Computed values

Calculations on SrCu$_{3}$O$_{4}$ (strontium copper oxide) (space group Cmmm, orthorhombic) (under uniaxial strain of -1.5% in the [010] direction, other dimensions fixed) with r²SCAN yield an avg. NN distance r$_{NN}$ of 2.001 angstrom, a minimum first-shell distance around Sr of 2.624 angstrom and a distance from Sr to its farthest first-shell neighbor of 2.624 angstrom. Calculations on YAsO$_{3}$ (space group R3m, rhombohedral) (fixed InAsO$_{3}$ cell) with HSE06 yield an avg. NN distance r$_{NN}$ of 1.843 angstrom and a ⟨d$_{NN}$⟩ (Y site, 6-fold coordination) of 2.206 angstrom. With r²SCAN, we obtain for RbKP$_{2}$F$_{8}$ (space group C2, monoclinic) (fixed RbKAs$_{2}$F$_{8}$ cell) an avg. NN distance r$_{NN}$ of 1.882 angstrom and a ⟨d$_{NN}$⟩ (P site, 4-fold coordination) of 1.710 angstrom. Calculations on Tl$_{2}$ZnF$_{4}$ (thallium zinc fluoride) (space group I4/mmm, tetragonal) (fixed K$_{2}$ZnF$_{4}$ cell) with r²SCAN yield an avg. NN distance r$_{NN}$ of 2.163 angstrom and a ⟨d$_{NN}$⟩ (Tl site, 9-fold coordination) of 2.815 angstrom. Calculations on Bi3AlGa3As (space group Pm) (using the Ga3AlSb3As cell parameters) with r²SCAN yield an avg. NN distance r$_{NN}$ of 2.548 angstrom and a ⟨d$_{NN}$⟩ (Bi site, 4-fold coordination) of 2.657 angstrom. With PBEsol, we obtain for Ba$_{3}$S$_{2}$Se (space group P$\bar{3}$m1, trigonal) (fixed Pb$_{3}$S$_{2}$Se cell) an avg. NN distance r$_{NN}$ of 2.971 angstrom and a ⟨d$_{NN}$⟩ (Ba site, 6-fold coordination) of 2.984 angstrom. Calculations on the V-Ru-Zn compound VRu$_{2}$Zn (space group P4/mmm, tetragonal) (under uniaxial strain of -1.5% in the [110] direction, other dimensions fixed) with r²SCAN yield an avg. NN distance r$_{NN}$ of 2.546 angstrom, a minimum first-shell distance around Zn of 2.586 angstrom and a distance from Zn to its farthest first-shell neighbor of 2.612 angstrom. With PBEsol, we obtain for LaMnSi (space group P4/nmm) (on the lattice of LaMnGe) an avg. NN distance r$_{NN}$ of 2.617 angstrom and a ⟨d$_{NN}$⟩ (Si site, 4-fold coordination) of 2.393 angstrom.